First-principles data

hybrid DFT (HSE06) run on Ca2Mo3O8 (P63mc) finished: volume = 12.5 Å³/atom
r2SCAN+rVV10 run on zinc polonide (ZnPo) (F-43m) finished: bulk modulus = 45 GPa
DFT (r2SCAN) run on Zr7Pb2C6 (P-3m1) finished: magnetic moment = 0.00 μB/atom
DFT (r2SCAN) run on Al4Si2C5 (C2/c) finished: formation energy = -0.22 eV/atom